InCrF₃ (P-1) was studied in r²SCAN+U+rVV10, where its elastic tensor component C44 equals 28.0 GPa, its elastic tensor component C55 equals 14.1 GPa, its elastic tensor component C66 equals 9.2 GPa, its elastic tensor component C14 equals -0.8 GPa, its elastic tensor component C15 equals 8.6 GPa and its elastic tensor component C16 equals 1.5 GPa.
La₂CoNi₃As₄ (P-4m2) was studied in r2SCAN, where its elastic tensor component C11 equals 195 GPa, its elastic tensor component C12 equals 74.1 GPa, its elastic tensor component C13 equals 86.7 GPa, its elastic tensor component C33 equals 198 GPa, its elastic tensor component C44 equals 82.1 GPa and its elastic tensor component C66 equals 57.5 GPa.
Y3Pd12Ag (P4/mmm) was studied in r2SCAN, where its elastic tensor component C11 equals 177 GPa, its elastic tensor component C12 equals 123 GPa, its elastic tensor component C13 equals 121 GPa, its elastic tensor component C33 equals 183 GPa, its elastic tensor component C44 equals 71.5 GPa and its elastic tensor component C66 equals 66.9 GPa.
Ta₆NbMo₅ (Cmmm) was studied in r2SCAN, where its elastic tensor component C11 equals 305 GPa, its elastic tensor component C12 equals 213 GPa, its elastic tensor component C13 equals 165 GPa, its elastic tensor component C22 equals 312 GPa, its elastic tensor component C23 equals 168 GPa and its elastic tensor component C33 equals 349 GPa.